Crystal  System  Theory  Remark  Result
aluminum nitride (AlN)  Fe interstitial migration, charge state +2  r2SCAN  At the highest saddle the closed shell isn't the lowest electronic state; If the spin changes on the way, to 4 unpaired electrons, the barrier in r2SCAN could be as low as 1.30 eV; In HSE06 the form with 4 unpaired electrons is 0.10 eV lower, and its own barrier is 1.11 eV; If the spin changes on the way, to 2 unpaired electrons, the barrier in r2SCAN in the smaller cell could be as low as 1.97 eV  E_mig within the (0 0 1) plane 3.32 eV; upper limit of the migration energy for three-dimensional diffusion 4.19 eV
Si  Ti migration by the interstitial mechanism, diamond-cubic, charge +1, unpaired electrons: 3  CCSD(T) embedded in RPA+  -  Em (3D) 2.03 eV